Computed values

crystal & system & method & remark & interatomic distance from the attacked Si center to the F of the reacting molecule [Å] \\
\hline
porous organosilicate glass (SiCOH) with a CH3:Si ratio of 2:3 (Si$_{27}$C$_{18}$O$_{45}$H$_{54}$ model) & reaction Si-CH3 + HF → Si-F + CH4 of one molecule with one Si-CH3 bond, at one 1.84 Å bond picked for a low product, with the attacked Si bonded to 3 O and 1 C, and the leaving C to 3 H and 1 Si at angles of 109°, 111° and 113° to the bond, in the product & r2SCAN+rVV10 & the glass is a bond-switching model & 1.59 \\